Calculated properties

m-zirconia, Sb$_{Zr}$, charge 0, spin 1/2, about C1 symmetry, nucleus: O with 3 Zr at 2.11 to 2.22 Å, 2.55 Å from the atom with the most spin | r2SCAN on HSE06 geometries (remark: this charge is never the stable one; the sign means little, as η is near 1) | ¹⁷O quadrupolar coupling constant C$_{Q}$ 0.64 MHz
non-crystalline SiO$_{2}$ with 4.1 surface OH groups per square nanometer, reaction O-[C8H11O2Si]* + HfCl4 → O-HfCl3* + [C8H11O2Si]Cl at a full inhibitor layer of trimethoxy(phenyl)silane (bound by SiPh(OMe)3 + H* → SiC8H11O2* + CH4O; 2.1 per nm²), A = 1.45 nm², P = 10 Pa | transition-state theory on ωB97M-V//r2SCAN+rVV10 (remark: not checked against measurements; one patch of a glass that a learned potential made; the slab has a lower form; with estimated vibrations) | log10(k/s⁻¹) from the adsorbed state at 250 °C -11.8
aqueous [MoO(NH3)(OH)3(H2O)], distorted octahedral, doublet | B3LYP-D4/C-PCM with no outer waters | Mo–N(NH3) distance 2.235 angstrom | bond length R(Mo–O$_{oxo}$) 1.693 angstrom | smallest Mo–O bond length to a hydroxido ligand 1.957 angstrom | longest Mo–O(hydroxide) bond length 1.979 angstrom | molybdenum–water bond length 2.486 angstrom
aqueous cleavage of the B-O bond of [B(OH)3-OSiH3]⁻ (a cluster model of borosilicate glass) by water (helped by H3PO4), 1 M etchant, +3 explicit H2O, dissociative route | ωB97M-V/SMD//B3LYP-D4 (remark: this method missed its lab check) | gas-phase ΔE$_{el}$ part of the activation Gibbs energy at 25 °C 52.8 kJ mol⁻¹ | implicit solvation term in ΔG‡ (25 °C) -20.5 kJ mol⁻¹ | ΔZPVE term in ΔG‡ (25 °C) 3.1 kJ mol⁻¹ | thermal enthalpy contribution to the Gibbs free energy of activation at 25 °C -4.2 kJ mol⁻¹ | entropic barrier −TΔS‡ at 25 °C 10.2 kJ mol⁻¹